Calculated properties

InPbSi (space group P6₃/mmc)
functional: r2SCAN
density: 7.846 g/cm³
mean distance to the nearest neighbour: 3.055 Å
lattice constant a: 5.274 Å
lattice constant c: 6.151 Å
mean distance from the In site to its 14 nearest neighbours: 3.363 Å

RuNi3Si8 (space group P4/mmm)
functional: PBE
density: 5.026 g/cm³
mean distance to the nearest neighbour: 2.361 Å
lattice constant a: 3.890 Å
lattice constant c: 10.96 Å
mean distance from the Ru site to its 8 nearest neighbours: 2.432 Å

Sn2PbSi (space group R3m)
functional: PBEsol
density: 6.074 g/cm³
mean distance to the nearest neighbour: 2.677 Å
lattice constant a: 4.500 Å
lattice constant c: 22.11 Å
mean distance from the Pb site to its 4 nearest neighbours: 2.774 Å

NaHV2O6 (space group R3)
functional: PBEsol
density: 3.425 g/cm³
mean distance to the nearest neighbour: 1.690 Å
lattice constant a: 4.771 Å
lattice constant c: 16.37 Å
mean distance from the Na site to its 6 nearest neighbours: 2.412 Å

GaBiAl₂O₆ (space group Pm)
functional: PBEsol
density: 6.303 g/cm³
mean distance to the nearest neighbour: 1.889 Å
lattice constant a: 5.840 Å
lattice constant b: 3.139 Å
lattice constant c: 12.55 Å
β of the conventional cell: 101.0 °

VAlSe3 (space group R32)
functional: PBEsol
density: 5.277 g/cm³
mean distance to the nearest neighbour: 2.519 Å
lattice constant a: 6.365 Å
lattice constant c: 16.94 Å
mean distance from the Se site to its 4 nearest neighbours: 2.533 Å

Li₂Co₃VO₈ (space group R3̄m)
functional: PBEsol
density: 4.865 g/cm³
mean distance to the nearest neighbour: 1.892 Å
lattice constant a: 5.717 Å
lattice constant c: 13.37 Å
mean distance from the V site to its 6 nearest neighbours: 1.894 Å

MgBi2O6 (space group P42/mnm)
functional: PBEsol
density: 7.735 g/cm³
mean distance to the nearest neighbour: 2.088 Å
lattice constant a: 4.852 Å
lattice constant c: 9.816 Å
mean distance from the Bi site to its 6 nearest neighbours: 2.118 Å
measured: a = 4.826, c = 9.719 Å (trirutile, X-ray diffraction)

Li₂LaSn (space group Fm3̄m)
functional: PBE
density: 5.191 g/cm³
mean distance to the nearest neighbour: 3.044 Å
lattice constant a: 7.030 Å
mean distance from the Sn site to its 8 nearest neighbours: 3.044 Å

Ga₆AlN₃As₄ (space group R3m)
functional: PBEsol
density: 5.324 g/cm³
mean distance to the nearest neighbour: 2.158 Å
lattice constant a: 3.655 Å
lattice constant c: 63.63 Å
mean distance from the N site to its 4 nearest neighbours: 2.113 Å

CsMn₂P₂ (space group I4/mmm), antiferromagnetic order between adjacent (100) planes
functional: PBEsol
density: 4.843 g/cm³
mean distance to the nearest neighbour: 2.533 Å

Ti5CN4 (space group R-3m)
functional: LDA
density: 5.533 g/cm³
mean distance to the nearest neighbour: 2.093 Å
lattice constant a: 2.967 Å
lattice constant c: 36.30 Å
mean distance from the Ti site to its 6 nearest neighbours: 2.097 Å

Cd₂ZnTe₃ (space group Imm2)
functional: r2SCAN
density: 5.665 g/cm³
mean distance to the nearest neighbour: 2.714 Å
lattice constant a: 4.516 Å
lattice constant b: 13.59 Å
lattice constant c: 6.430 Å
mean distance from the Te site to its 4 nearest neighbours: 2.777 Å

NaAuO (space group Cmme)
functional: PBEsol
density: 7.066 g/cm³
mean distance to the nearest neighbour: 2.061 Å
lattice constant a: 6.903 Å
lattice constant b: 7.534 Å
lattice constant c: 4.264 Å
mean distance from the Na site to its 2 nearest neighbours: 2.202 Å

Pd₂TeSeS₂ (space group P2₁), 2 GPa
functional: rVV10
density: 6.381 g/cm³
mean distance to the nearest neighbour: 2.385 Å
shortest distance from S to its first shell of neighbours: 2.258 Å
longest distance from S to its first shell of neighbours: 2.477 Å
change in volume: -7.542 %

Pb₃ZrRu₂O₉ (space group Cmmm)
functional: r2SCAN
density: 8.992 g/cm³
mean distance to the nearest neighbour: 2.127 Å
lattice constant a: 5.682 Å
lattice constant b: 17.02 Å
lattice constant c: 4.044 Å
mean distance from the Ru site to its 6 nearest neighbours: 1.988 Å

ZrMoTe₄ (space group P6̄m2)
functional: rev-vdW-DF2
density: 7.012 g/cm³
mean distance to the nearest neighbour: 2.823 Å
lattice constant a: 3.699 Å
lattice constant c: 13.94 Å
mean distance from the Te site to its 3 nearest neighbours: 2.823 Å

V2SnGe (space group Pmmm)
functional: PBEsol
density: 7.754 g/cm³
mean distance to the nearest neighbour: 2.629 Å
lattice constant a: 3.422 Å
lattice constant b: 3.991 Å
lattice constant c: 4.598 Å
mean distance from the Sn site to its 12 nearest neighbours: 2.846 Å

Al₂O₂Se (space group I4/mmm)
functional: PBEsol
density: 4.468 g/cm³
mean distance to the nearest neighbour: 2.125 Å
lattice constant a: 3.422 Å
lattice constant c: 10.47 Å
mean distance from the Al site to its 4 nearest neighbours: 1.905 Å

WTiO₄ (space group Cmmm)
functional: PBE
density: 7.379 g/cm³
mean distance to the nearest neighbour: 1.992 Å
lattice constant a: 6.685 Å
lattice constant b: 6.926 Å
lattice constant c: 2.875 Å
mean distance from the Ti site to its 6 nearest neighbours: 1.997 Å

cubic perovskite rubidium calcium fluoride
functional: r2SCAN
density: 3.418 g/cm³
mean distance to the nearest neighbour: 2.414 Å
lattice constant a: 4.459 Å
mean distance from the Rb site to its 12 nearest neighbours: 3.153 Å
measured: density 3.429 g/cm³ (cubic perovskite, 298 K, X-ray density), a = 4.45 Å (cubic perovskite)

Y2TlGaO6 (space group R3)
functional: r2SCAN
density: 6.918 g/cm³
mean distance to the nearest neighbour: 2.080 Å
lattice constant a: 5.556 Å
lattice constant c: 14.76 Å
mean distance from the Tl site to its 6 nearest neighbours: 2.341 Å

hexagonal lithium antimonide (space group P6₃/mmc)
functional: PBEsol
density: 3.050 g/cm³
mean distance to the nearest neighbour: 2.688 Å
lattice constant a: 4.654 Å
lattice constant c: 8.278 Å
mean distance from the Sb site to its 11 nearest neighbours: 2.880 Å
measured: density 2.98 g/cm³ (α, Na3As type, X-ray density), a = 4.71, c = 8.326 Å (hexagonal Na3As (D0_18) type, high-temperature modification)

beta-tin silicon
functional: PBE
density: 3.023 g/cm³
mean distance to the nearest neighbour: 2.491 Å
lattice constant a: 4.799 Å
lattice constant c: 2.679 Å
mean distance from the Si site to its 6 nearest neighbours: 2.554 Å
measured: Si (α): density 2.33 g/cm³ (298 K)

Eu₂SeTe (space group P4/mmm)
functional: PBEsol
density: 7.160 g/cm³
mean distance to the nearest neighbour: 3.093 Å
lattice constant a: 4.374 Å
lattice constant c: 6.190 Å
mean distance from the Eu site to its 6 nearest neighbours: 3.093 Å

NbFeZn₂ (space group P4/mmm)
functional: PBEsol
density: 8.337 g/cm³
mean distance to the nearest neighbour: 2.610 Å
lattice constant a: 2.725 Å
lattice constant c: 7.498 Å
mean distance from the Nb site to its 14 nearest neighbours: 2.920 Å

SnGe₂ (space group P6/mmm)
functional: PBEsol
density: 6.959 g/cm³
mean distance to the nearest neighbour: 2.896 Å
lattice constant a: 4.892 Å
lattice constant c: 3.039 Å
shortest distance from Sn to another atom: 3.039 Å

In₄PAs₃ (space group R3m)
functional: PBEsol
density: 5.391 g/cm³
mean distance to the nearest neighbour: 2.602 Å
lattice constant a: 4.272 Å
lattice constant c: 41.81 Å
mean distance from the In site to its 4 nearest neighbours: 2.615 Å

NaBiO2 (space group P4mm)
functional: PBEsol
density: 7.160 g/cm³
mean distance to the nearest neighbour: 2.237 Å
lattice constant a: 4.108 Å
lattice constant c: 3.627 Å
mean distance from the Na site to its 4 nearest neighbours: 2.275 Å

GaAl2Bi3 (space group P3m1)
functional: PBEsol
density: 6.509 g/cm³
mean distance to the nearest neighbour: 2.744 Å
lattice constant a: 4.489 Å
lattice constant c: 10.97 Å
mean distance from the Bi site to its 4 nearest neighbours: 2.747 Å

Fe₆PtCo (space group P4/mmm)
functional: PBEsol
density: 10.38 g/cm³
mean distance to the nearest neighbour: 2.461 Å
lattice constant a: 4.045 Å
lattice constant c: 5.760 Å
mean distance from the Co site to its 8 nearest neighbours: 2.438 Å

Zr₂TiN₃ (space group P2/m)
functional: PBEsol
density: 6.823 g/cm³
mean distance to the nearest neighbour: 2.190 Å
lattice constant a: 5.454 Å
lattice constant b: 3.153 Å
lattice constant c: 7.709 Å
β of the conventional cell: 90.06 °